formula & space group & case & theory & remark & result \\
\hline
rhombohedral In$_3$Al$_2$N$_3$As$_2$ & R3m, no. 160 & under 1.5 GPa & HISS & - & density of states within about 0.2 eV of the Fermi level 0.058 states/eV per atom \\
CdHgZn2S4 & Cm & -0.75% uniaxial strain along [010] & r2SCAN meta-GGA & - & static permittivity 11.3 \\
KGaGe & P63/mmc & - & BEEF-vdW & doubtful: the smearing may have much effect on the result; without LO-TO splitting & top optical phonon 215 cm-1 \\
CsNaLiTaS4 & I-4 & - & HSE06 hybrid DFT & - & volume 28.1 Å³/atom \\
HfTiRuPtSb2 & Cc, No. 9 & - & DFT (PBEsol) & - & volume 19.8 Å³/atom \\
cubic Pt-Ga compound PtGa & Pm-3m, no. 221 & - & PET-OMat-S (machine-learned potential) & - & volume 15.4 Å³/atom \\
tetragonal PbO$_2$ (lead oxide) & I4$_1$/amd, no. 141 & - & r2SCAN meta-GGA & - & computed smallest direct gap 0.560 eV \\
SrW2O6 & C2/m & - & HISS+SOC & - & lowest optical phonon at the zone centre (negative if imaginary) 114.3 cm⁻¹ \\
PtSn3S7Se & R3m & - & r2SCAN meta-GGA & - & hole mass (harmonic mean over directions) 0.873 m_e \\
Co2AsPO8 & P-1 & - & HSE06+D3(BJ) & - & mean electron mass 1.13 m_e \\
orthorhombic Cd$_2$InPN$_4$ & Pmn2$_1$, no. 31 & - & MACE-MPA-0 (machine-learned potential) & - & bulk modulus 115 GPa \\
tetragonal Ba$_2$ScO$_3$F & P4/nmm, no. 129 & uniaxial [001] strain of -0.8% & r2SCAN meta-GGA & - & computed band gap 4.02 eV \\